First-principles data

reaction CH3NCH2* → CH3NCH* + H* on Si-terminated ZrSi2(021) (axes c < a < b) | r2SCAN+rVV10//rev-vdW-DF2 (remark: not checked against measurements) | reaction energy (each species adsorbed separately) -0.29 eV
O⁺ + P + 2e⁻ channel in the electron ionization of gas-phase PO | CCSD(T)//ωB97X-D3(BJ) (remark: not checked against measurements) | thermochemical threshold energy at 0 K 19.49 eV
CaPdAl (Pbcm), r2SCAN structure, axes c < a < b | r2SCAN+SOC | ballistic conductance per area (across the (001) plane) 0.360 ×10¹⁵ S/m² | ballistic conductance per area (across the (100) plane) 0.205 ×10¹⁵ S/m² | ballistic conductance per area (across the (010) plane) 0.457 ×10¹⁵ S/m² | ballistic conductance per area (across the (110) plane) 0.336 ×10¹⁵ S/m² | ballistic conductance per area (across the (101) plane) 0.296 ×10¹⁵ S/m² | ballistic conductance per area (across the (011) plane) 0.388 ×10¹⁵ S/m²
interstitial C near the SiO2/4H-SiC interfaces on both polar faces, 0.6 Å into the amorphous SiO2 from interface 2, the C face, (000-1), of 4H-SiC against SiO2, bonded to 1 C + 2 O at charge +2, bonded to 1 C + 1 H + 1 O + 1 Si at charge -2 | HSE06 (remark: one site in one model; one charge is only metastable; includes a wider rearrangement of the stack; the defect moves or rebonds away from this site; this method missed its lab check; includes rebonding) | vertical level above valence band of 4H-SiC (charge -2 to -1) 1.79 eV | relaxation energy after the vertical transition (charge -2 to -1) 1.88 eV | mass-weighted displacement ΔQ between the charge states (-1/-2) 5.8 amu^½ Å
alpha-tin(II) oxide (P4/nmm), gold atom occupying a tin lattice site (Au_Sn) | r2SCAN+rVV10 | Bader charge of the Au atom (defect charge -1) -0.26 e | Bader charge of the Au atom (defect charge -2) -0.42 e
wurtzite AlN (P63mc), interstitial N, charge -1, atom: Al with 4 N at 1.75 to 1.90 Å, 1.7 Å from the defect | HSE06 ΔSCF on r2SCAN geometries (remark: such values missed their lab check, which had only other elements) | core-level Al 2p binding-energy shift (relative to the perfect crystal) -1.14 eV
PO adsorbed on RhSi(011) (MnP type, b < a < c setting) with Si termination | rev-vdW-DF2 | net Bader charge on the adsorbate -0.67 e | work function change on adsorption (one adsorbate per 1.58 nm²) 0.14 eV | highest harmonic wavenumber of the adsorbate 669 cm-1
amorphous InGaZnO4 of low density (5.24 g/cm³), O atom (bonded to 2 In, 1 Ga and 1 Zn; 2.68 Å from the defect) at an O vacancy holding one H (charge -1; as H on metal; the missing O was bonded to 2 In, 1 Ga and 1 Zn; nearest metals Zn at 1.8 Å, Ga at 1.9 Å, In at 2.0 Å, In at 2.6 Å and In at 3.8 Å) | LAK on r2SCAN geometries (remark: such values missed their lab check; a learned potential made the glass; it may ionize in a larger cell; metals trap two of the electrons, and in HSE06 such forms are almost never as stable as charge +1) | quadrupole coupling C_Q of ¹⁷O 2.84 MHz
an adatom of Na on free-standing monolayer 1T-HfS2 | r2SCAN+rVV10 (remark: depends on the cell's size; not checked against measurements) | formation energy when neutral (from bcc Na) -1.32 eV
monoclinic zirconium(IV) oxide (P2_1/c), oxygen divacancy (Vac_O–Vac_O), charge -1, spin 1/2, on the O site with 4 Zr at a mean 2.21 Å and the O site with 4 Zr at a mean 2.21 Å, about Ci symmetry, nucleus: O with 3 Zr at 2.06 to 2.12 Å, 2.06 Å from the atom with the most spin, mean of 2 alike | DD-PBE0 on HSE06 geometries | isotropic ¹⁷O hyperfine coupling a 1.89 MHz | axial ¹⁷O hyperfine coupling b (A∥ = a + 2b) -1.41 MHz | net spin on the atom (in its Voronoi cell) 0.014 electrons
Mo(CO)4* fragmentation step giving Mo(CO)3* + CO* on an Mo(111) slab | RPBE//rev-vdW-DF2 (remark: this method puts whole depositions too far uphill) | reaction energy (each species adsorbed separately) -0.68 eV
F-covered Ir(111) at a coverage of 11.8 F atoms/nm², starting from the clean surface, removal of one surface atom as IrF4(g), 0.76 nm² cell | rev-vdW-DF2//r2SCAN+rVV10 (remark: not checked against measurements; an upper bound) | removal energy (at the easiest site found, with any ligands taken from the surface) 4.36 eV
ZnEt2 adsorbed on β-Si3N4(0001) with 6.0 OH and 6.0 NH per nm², coverage 0.67 per nm², intact | RPBE-D3//r2SCAN+rVV10 (remark: not checked against measurements; the surface is metastable, as it has a lower form) | adsorption energy (negative if bound) -0.51 eV
pristine (100) surface of TiN, bis(ethylcyclopentadienyl)ruthenium adsorbed on a full inhibitor layer of acetic acid (bound by AcOH → C2H3O2* + ½ H2; 5.6 per nm²), less one molecule per cell,, 1.78 nm² cell, gas at 10 Pa | transition-state theory on r2SCAN+rVV10 (remark: not checked against measurements; its electronic state is in doubt; with estimated vibrations) | log10 of the equilibrium fractional coverage by the intact molecule, ignoring reactions (250 °C) -2.3
SiC (F-43m), P on Si's site at the intrinsic stacking fault on (111), charge +1 | r2SCAN (VASP) (remark: not checked against measurements; uncertain by about 0.01 eV from the potential step across the fault) | segregation energy (on the site nearest the fault plane, negative if bound, from the side of the polar fault on which the guest's energy is lower) 0.160 eV | segregation energy (on the lowest site near the fault, negative if bound, from the side of the polar fault on which the guest's energy is lower) 0.023 eV
cyclo[C(CH2CH3)CH2CH2CH2CH2] adsorbed on δ-phase Ni2Si(100) with Ni termination (axes b < a < c) | optB88-vdW//rev-vdW-DF2 (remark: the same calculation in rev-vdW-DF2 missed its lab check) | formation energy (against CH4(g) and H2(g)) 4.44 eV
amorphous SiOₓ with x = 1.5 (modelled as Si44O66), reaction Si-Si + NH3 → Si-NH2 + H-Si of one molecule with one Si-Si bond, at one 2.42 Å bond picked for a low transition state, with the attacked Si bonded to 2 O and 2 Si, and the leaving Si to 2 O and 2 Si at angles of 102°, 111° and 117° to the bond | r2SCAN+rVV10 (remark: barely checked against measurements; the glass is a bond-switching model; probably about 0.2 eV too low, to judge by coupled cluster on molecules) | transition-state energy (relative to the free gas and the empty glass) 0.92 eV | activation barrier (from the molecule's lowest state beside the bond) 1.19 eV
wurtzite AlN with Li on 16.7% of the cation sites and Ta on 16.7% of the cation sites, stress-free, one quasi-random Al32Li8Ta8N48 cell | r2SCAN+rVV10 | density 4.835 g/cm³ | effective polar phonon frequency (perpendicular to c) 581 cm-1 | effective polar phonon frequency (along c) 367 cm-1
interstitial W atom inside a free-standing 2H-WS2 monolayer at +2% biaxial strain | r2SCAN+rVV10+SOC (remark: the same atoms are lower as another defect; such values missed their lab check) | transition level above valence band (+1/0) -0.03 eV | transition level below conduction band (+1/0) 1.46 eV | transition level relative to the vacuum level (+1/0) -5.82 eV
reaction Al(hfac)Cl* → Al(hfac)* + Cl* on Al-terminated θ-CuAl2(001), hfac: hexafluoroacetylacetonate | rev-vdW-DF2 | Al-Cl distance in the transition state (breaking bond) 3.49 Å | magnitude of the transition state's imaginary frequency (rigid slab) 16 cm-1 | net Bader charge on the adsorbate in the transition state -2.37 e | zero-point correction to the forward barrier -0.02 eV
single Mo atom on suspended h-BN monolayer with a tetravacancy centred on one N whose 6 edge atoms are each terminated by one H | RPBE on r2SCAN+rVV10 geometries (remark: the same calculation in r2SCAN+rVV10 missed its lab check) | energy relative to the free atom (at the transition state for passing through) 1.78 eV | energy relative to an adatom on the pristine sheet (at the transition state for passing through) 1.66 eV
bare Ru(0001), tricarbonyl(trimethylenemethane)ruthenium adsorbed on a full inhibitor layer of trimethylamine (bound by NMe3 → C3H8N* + ½ H2; 3.2 per nm²), 1.57 nm² cell | optB88-vdW//r2SCAN+rVV10 (remark: not checked against measurements; it binds more strongly between the inhibitors) | molecular adsorption energy (negative if bound) -0.79 eV
O₂Si≡Si• centre near the SiO2/Si(001) interface, model 2, 0.9 Å into the amorphous SiO2 from interface 1, total charge +1, reaction: Si-H → bare Si + H in a nearby bond | HISS (remark: one path at one site in one model; the same calculation in HSE06 missed its lab check) | energy of the transition state relative to the neutral passivated site alone and a hole at the valence edge of Si 2.78 eV | energy of the final state relative to the neutral passivated site alone and a hole at the valence edge of Si 2.08 eV
gas-phase dissociative ionization e⁻ + Hf(EtCp)(NMe2)3 → Hf(EtCp)(NMe2)2 + NMe2⁺ + 2 e⁻ | PBE0-D3(BJ)//ωB97X-D3(BJ) (remark: not checked against measurements; a ground state's spin is unsure; the ion is taken intact, though it has a lower isomer) | thermochemical threshold energy at 0 K 12.38 eV
the gas-phase dissociation BMe(NH2)2 → BMe(NH2) + NH2 | ωB97M-V//ωB97X-D3(BJ) (remark: not checked against measurements) | bond dissociation energy at 0 K 5.52 eV
isolated neutral Cr–Se diatomic system, lowest electronic state found, relative to the separate atoms | scalar-relativistic MP2 (remark: not checked against measurements; less sure, as one determinant describes the pair poorly) | interaction energy (2 Å apart) -1.793 eV
HF adsorbate on the clean (110) face of rutile-structured SnO2, coverage 0.78 per nm², reacted: split into F (on Sn) and H (on O), 1 F-H bond opened | RPBE-D3//r2SCAN+rVV10 (remark: not checked against measurements; depends on the slab's thickness) | reactive adsorption energy from the gas (negative if exothermic) -1.78 eV
diamond cubic Si (Fd-3m), interstitial Mg, in the lowest form on its migration path | r2SCAN (remark: this method missed its lab check) | relaxation volume (charge +2, Fermi level at the valence band top) 14.1 Å³ | relaxation volume (charge +2, Fermi level at the conduction band bottom) 8.4 Å³
indium gallium oxide (amorphous, 1 In per 5 Ga), O atom (bonded to 3 Ga; 3.83 Å from the defect) at interstitial H (charge -1; as a hydroxyl; nearest metals Ga at 2.4 Å, Ga at 2.7 Å, In at 2.7 Å, Ga at 2.9 Å and Ga at 3.6 Å) | HSE06 on r2SCAN geometries (remark: such values missed their lab check; a learned potential made the glass; metals trap two of the electrons, and in HSE06 such forms are almost never as stable as charge +1; includes a lasting rearrangement of the glass) | quadrupole coupling C_Q of ¹⁷O 5.82 MHz
monoclinic hafnium(IV) oxide, vacancy–lanthanum complex (Vac_O–La_Hf), on the O site with 3 Hf neighbours at a mean 2.08 Å, net spin 1 μB at charge 0 and 0 μB at charge -1 | r2SCAN (remark: this method missed its lab check) | transition level above valence band (0/-1) 3.87 eV | transition level below conduction band (0/-1) 0.71 eV
non-crystalline In–Ga–Zn oxide with [In]:[Ga]:[Zn] = 1:3:6, Ga atom (bonded to 4 O at 1.79 to 1.89 Å), defect-free, quenched sample 1 | LAK on r2SCAN geometries (remark: such values missed their lab check; a learned potential made the glass) | quadrupole coupling C_Q of ⁷¹Ga 16.1 MHz
Ni(iPr-dad) adsorbed on Si-terminated NiSi2(111), iPr-dad: 1,4-diisopropyl-1,4-diazabutadiene | rev-vdW-DF2 (remark: this method missed its lab check) | formation energy (against Ni(s), CH4(g), NH3(g) and H2(g)) 5.65 eV